Calculated properties

Al(hfac)(CH3)2 adsorbed on Al/Cu-terminated η2-CuAl(001) (axes b < c < a), hfac: hexafluoroacetylacetonate by rev-vdW-DF2 (remark: this method missed its lab check on binding energies) => adsorption free energy in the harmonic approximation at 200 °C and 10 Pa -1.20 eV, adsorption free energy in the harmonic approximation at 300 °C and 10 Pa -0.86 eV, adsorption free energy in the harmonic approximation at 400 °C and 10 Pa -0.53 eV
AlH3(ads) on Pt(111) by optB88-vdW//rev-vdW-DF2 (remark: the same calculation in rev-vdW-DF2 missed its lab check on binding energies) => adsorption free energy in the harmonic approximation at 200 °C and 10 Pa -2.09 eV, adsorption free energy in the harmonic approximation at 300 °C and 10 Pa -1.84 eV, adsorption free energy in the harmonic approximation at 400 °C and 10 Pa -1.61 eV